Simulation summary

## amorphous In-Zn-O with In:Zn = 2:1, O atom (bonded to 2 In and 2 Zn; 3.71 Å from the defect) at interstitial H (charge -1; as a hydroxyl; nearest metals Zn at 2.5 Å, In at 2.5 Å, Zn at 2.5 Å, In at 2.9 Å and Zn at 3.1 Å)
LAK on r²SCAN geometries results
remark: such values missed their lab check; a learned potential made the glass; it may ionize in a larger cell; metals trap two of the electrons, and in HSE06 such forms are almost never as stable as charge +1
¹⁷O quadrupole coupling constant (C_Q): 1.94 MHz